1. Pt4ZrSe10 (space group P-3m1): LAK (remark: doubtful: it includes the strain energy of another functional's geometry) E_form -0.58 eV atom⁻¹
2. MgScLuO4 (space group I4mm): DFT (PBE) theoretical electronic band gap 2.65 eV
3. YLuO3 (space group P3m1): LAK mean atomic volume 13.5 Å^3/atom
4. osmium (space group P63/mmc), at 6 GPa: DFT (PBE) density of states N(E) averaged over approximately E_F ± 0.2 eV 0.589 states/eV per atom, average Fermi velocity 7.815 10⁵ m/s, direction-averaged Drude plasma frequency 8.470 eV, free-carrier plasma energy in the ab plane 7.985 eV, c-axis Drude plasma frequency 9.364 eV, ρ × λ (directional average) 5.535 10⁻¹⁶ Ω m²
5. SnC3 (space group P-4m2): DFT (PBEsol) theoretical electronic band gap 0.20 eV
6. Cs3Cl2Br (space group P-3m1): DFT (PBEsol) theoretical minimum direct energy gap 4.533 eV
7. Mg15La6Mn8C (space group Fm-3m): DFT (PBE) maximum local spin moment 3.960 μ_B
8. ordered Si0.5Ge0.5 (space group P-3m1): revPBE mean atomic volume 22.4 Å^3/atom